Calculated properties

Task: estimate the optB88-vdW result for Na$_{4}$Br$_{3}$Cl [Pm$\bar{3}$m, no. 221] (+1% biaxial strain in the (001) plane).
Answer: average electron effective mass 0.34 m_e